compound  space group  case  functional  remark  ionization energy [eV]
portlandite CaH2O2  -  2D sheet, 3 layers  LDA  -  4.9
YB6  Pm-3m  (111) surface, 4.7 Å film  PBEsol  -  4.8
2H-lead iodide  -  2D sheet, 2 layers  HSE06@PBE  -  6.7
LiAlF4  P-43m  (110) surface, 8.8 Å film  PBEsol  -  9.7
HfO2  -  (100) film, about 9 Å thick, with Sn for the outermost Hf  HSE06@PBE  -  6.7
As2Se3  P21/c  sheet, 2 layers  LDA  -  5.3
orthorhombic CdHgTe3Zn  Imm2, No. 44  (010) surface, 4.5 Å film  LDA  -  5.4
rhombohedral PbSnTe2  R-3m, No. 166  (11-20) surface, 9.0 Å film  PBE  -  4.7
rhombohedral CGeSi2  R3m, No. 160  (11-20) surface, 3.4 Å film  PBE  -  4.8
monoclinic PtSe4Sn  P2/m, No. 10  2D sheet, 1 layer  rVV10  -  5.6
tetragonal niobium phosphide  I4_1md, No. 109  (110) surface, 8.2 Å film  PBE  -  3.7
Bi2InSbS2Te4  Pm  sheet, 3 layers  PBE+D3(BJ)  doubtful  4.8